Calculated properties

## antipolar orthorhombic Pbca Hf0.5Zr0.5O2 with cation fractions of 3.12% calcium and 3.12% tungsten, fully relaxed Hf15Zr15CaWO64 supercell, one special quasi-random structure
r²SCAN+rVV10 results
remark: not checked against measurements
smallest pseudocubic lattice constant: 5.015 angstrom
middle pseudocubic lattice parameter: 5.071 angstrom
longest pseudocubic axis: 5.239 angstrom

## Zn4SeS3 (P-43m), Ta_Zn defect, atomically ordered alloy
r²SCAN with HSE06 band edges results
remark: such peaks were too low in GaN
peak photon energy emitted if electron capture by the +2 charge state is radiative: 1.55 eV